Simulation summary

[LAK on r2SCAN geometries] amorphous In-Ga-Zn-O (In:Ga:Zn = 3:2:1), metal atom (of those within 4 Å) whose 1s level changes most at an O vacancy (charge +2) (remark: such values missed their lab check; a learned potential made the glass; most sites include a lasting rearrangement of the glass): ⁶⁷Zn QCC magnitude (C_Q), avg. of 9 sites where the metal is Zn = 40.3 MHz, ⁶⁷Zn NMR quadrupolar coupling magnitude abs(C_Q), lowest of 9 Zn sites = 19.7 MHz, greatest magnitude of C_Q = e²qQ/h for ⁶⁷Zn among 9 sites where the species is Zn = 50.2 MHz, 1σ scatter of absolute ⁶⁷Zn C_Q values over 9 sites occupied by Zn = 11.9 MHz, ⟨abs(C_Q)⟩ of ⁶⁷Zn over 4 sites bonded to 3 O = 48.5 MHz, ⟨abs(C_Q)⟩ of ⁶⁷Zn over 4 sites bonded to 4 O = 37.2 MHz
[r2SCAN meta-GGA] amorphous Ga-Zn mixed oxide with a molar Ga-to-Zn ratio of 2:1, nearest metal to an H on metal at interstitial H (charge -1) (remark: such values missed their lab check; a learned potential made the glass; some sites include a lasting rearrangement of the glass; most sites probably have a lower form): ⁶⁷Zn QCC magnitude (C_Q), avg. of 8 sites where the metal is Zn = 22.3 MHz, ⁶⁷Zn NMR quadrupolar coupling magnitude abs(C_Q), lowest of 8 Zn sites = 12.0 MHz, greatest magnitude of C_Q = e²qQ/h for ⁶⁷Zn among 8 sites where the species is Zn = 56.6 MHz, 1σ scatter of absolute ⁶⁷Zn C_Q values over 8 sites occupied by Zn = 14.6 MHz, magnitude of the ⁷¹Ga quadrupole coupling constant C_Q, averaged over 24 sites where the metal is Ga = 21.0 MHz, magnitude of the weakest ⁷¹Ga NMR quadrupolar coupling C_Q among 24 such Ga sites = 9.8 MHz